Crystal, Method, Nearest Au neighbor distance at the minimum-energy binding site [angstrom], Elevation above the unadsorbed surface's outermost atom at the energetically lowest site [angstrom], net Bader charge at the lowest-energy adsorption site [e], Absolute Hirshfeld spin moment of the adatom at its most stable site [μ_B], E(hcp) − E(fcc) [eV]
single sulfur atom on the (111) face of gold, r2SCAN+rVV10, 2.38, 1.53, -0.31, 0.00, 0.258